DFT results

formula	space group	theory	isotropic aggregate V_S [km/s]	Debye temperature Θ_D from the average sound velocity [K]
ordered PtSe0.5S0.5	P4/mmm, #123	DFT-r2SCAN	1.797	235.0
Ir-Ni-Pt-Ag compound Ir2Ni3Pt9Ag2	I4/mmm, #139	PET-OMat-S (machine-learned potential)	2.026	275.6
Ni-Pt-Ag-Cu compound Ni2PtAgCu4	Pmm2, #25	EAM (force field)	1.794	258.6
Tl2HSBr	P21/m, #11	DFT-PBEsol	0.920	105.0
lithium titanium cobalt silicide (Li3TiCo8Si4)	Pm-3m, #221	PET-OMat-S (machine-learned potential)	4.240	637.0
Lu3NiGa2InGe2	Amm2, #38	PET-OMat-S (machine-learned potential)	1.944	240.4
Ba4S3O	P-43m, #215	DFT-r2SCAN	1.063	107.1
Y2Pd5SiGe	P4mm, #99	MACE-MPA-0 (machine-learned potential)	2.241	287.3
SrCaB4C4	I422, #97	DFT-HSE06	5.527	811.4
Mg-Cd-Sc-Ta compound MgCd2Sc3Ta3	Fmm2, #42	PET-OMat-S (machine-learned potential)	1.897	231.5
MnCu3O4	Fmmm	SevenNet-l3i5 (machine-learned potential)	1.985	296.1
Y-Co-Ni-Sn compound YCo2Ni2Sn6	Fmm2, #42	MACE-MPA-0 (machine-learned potential)	2.228	276.5